First-principles data

Q: What does r²SCANh give for rhombohedral Al₂As₃GaSi₄ (space group #160)?
A: The formation energy is -0.32 eV atom⁻¹.